Computed values

Formula, Space group, System, Method, Remark, Result
amorphous oxide of Ga and Zn in the atomic ratio 5:1, -, "Zn atom (bonded to 4 O; to 3 O without the defect; 3.86 Å from the defect) at an O vacancy holding one H (charge -1; as H on metal; the missing O was bonded to 3 Ga; nearest metals Ga at 1.5 Å, Ga at 1.5 Å, Ga at 1.8 Å, Ga at 3.3 Å and Ga at 3.5 Å)", LAK on r2SCAN geometries, such values missed their lab check; a learned potential made the glass; metals trap two of the electrons, nuclear quadrupole coupling constant C_Q of ⁶⁷Zn 30.8 MHz
a bilayer of WSiGeN4 (N-Ge-N-W-N-Si-N from the bottom) on WSiGeN4 (N-Si-N-W-N-Ge-N from the bottom) sliding from AbBcBbA BcCaCcB to AbBcBbA CaAbAaC stacking, -, "sites lettered from the bottom, anions in capitals", optB86b-vdW, the same calculation in r2SCAN+rVV10 missed its lab check, Frenkel–Kontorova width of a shear-type domain wall 6.92 nm
clean rhenium (0001) surface, -, "ordered monolayer of the phosphonic acid C10H6F17O3P (R-PO(OH)2 → RPO3H* + ½ H2, R = 1H,1H,2H,2H-perfluorodecyl), surface density 3.81 molecules per nm², 1 in each cell", r2SCAN+rVV10 on rev-vdW-DF2 geometries, not checked against measurements, "ΔE_rxn per molecule (vs uncoated surface + gas, negative if favourable) -3.38 eV; surface work function prior to functionalisation 5.18 eV"
vanadium nitride (VN), Fm-3m, "tensile axis ∥ [110], all other σij = 0", GGA-PBEsol, "in r2SCAN the structure is unstable, or nearly so, even before it's strained", true stress at 45% tensile strain 58.1 GPa; true stress at 47.5% tensile strain 57.3 GPa
O(2×2)/Ru(0001) surface with hcp-site O at 1/4 ML coverage, -, "C atom (in C8H20N2Si; bonded to 3 H and C; C-C 1.53 Å; one of 5 alike) of reacted SiH2(NHtBu)2 (split into C8H20N2Si (on O and Ru) and 2 × H (on Ru)), surface coverage 0.57 nm⁻²", PBEsol ΔSCF on r2SCAN+rVV10 geometries, "its lab check passed, but had no case like this; other products may be lower", BE(C 1s) relative to the Fermi edge with single-line experimental calibration 284.50 eV
platinum (Pt), Fm-3m, "P interstitial migration, P2 atmosphere at 1 bar, treated as a dilute solid solution with no compound precipitation", r2SCAN+rVV10 + harmonic transition-state theory on rescaled r2SCAN geometries and vibrations, "not checked against measurements; run without spin, though r2SCAN would give the crystal moments; the small cell strains the saddle, raising its energy; beyond the dilute limit, so only a formal value", log₁₀[Φ/(atoms m⁻¹ s⁻¹)] at 100 °C 8.4; log₁₀[Φ/(atoms m⁻¹ s⁻¹)] at 400 °C 12.5
AlAs (F-43m) with Si on 3.12% of the As sites (6.8×10²⁰ cm⁻³), -, "periodic array of neutral dopants, at the undoped r2SCAN lattice, no spin-orbit coupling", TASK on r2SCAN geometries, not checked against measurements, distance of the Fermi level below the top of the valence band when as many holes are added to the undoped host's rigid bands 0.145 eV; density of states at the Fermi energy for a rigid-band model of the pristine host with equal hole density 6.9e+21 per eV per cm³
"OH-terminated m-HfO2(-111) (terminal OH: 2.3 nm⁻², bridging OH: 2.3 nm⁻²)", -, "Cl atom (bonded to Sn; one of 2 alike) of intact adsorbed SnCl4, surface coverage 0.76 nm⁻²", r2SCAN on r2SCAN+rVV10 geometries, a bond of the surface opens, Bader effective charge of chlorine in the ground state -0.61 e; atoms-in-molecules (AIM) charge on Cl with the core vacancy present and its charge counted 0.05 e; adsorbate's uptake of Bader electrons in response to core ionisation (overstates the charge transfer) 0.18; max–min spread in initial-state Cl 2p3/2 chemical shifts among like atoms 0.20 eV